Simulation summary

1. NbPBr in P-6m2, -1% biaxial strain in the (0001) plane: PBE+D3(BJ) DOS within ~0.4 eV of EF 0.655 states/eV per atom, strain energy 2.176 meV/atom, avg. in-plane stress (+ = tension) -1.743 GPa
2. Sn2AgAu in P3m1: r2SCAN DOS within ~0.4 eV of EF 0.341 states/eV per atom
3. AgCo in R-3m, spins alternating (11-20) planes: WC DOS within ~0.4 eV of EF 1.529 states/eV per atom, maximum site-projected spin moment 1.498 μB, energy relative to the ferromagnetically initialized state 188.5 meV per Co atom
4. Ti2S2SeTe in P3m1: r2SCAN DOS within ~0.4 eV of EF 0.517 states/eV per atom